Simulation summary

- MgPd2Ag6 (C2/m, monoclinic): r2SCAN average volume per atom 16.7 Å^3/atom
- In2AlTeSe2 (Cm): rev-vdW-DF2 average volume per atom 30.3 Å^3/atom